{"compound": "CeY2NpO8", "space_group": "Pmmm", "method": "DFT-r2SCAN", "magnetic moment [μB/atom]": 0.08}
{"compound": "Mn3FeAsP3", "space_group": "Pm", "method": "DFT-r2SCAN", "magnetic moment [μB/atom]": 0.00}
{"compound": "La4PdSn", "space_group": "P2_1/m", "method": "DFT-r2SCAN", "magnetic moment [μB/atom]": 0.00}
{"compound": "Y4ZrRh3", "space_group": "I4/mcm", "method": "DFT-r2SCAN", "magnetic moment [μB/atom]": 0.07}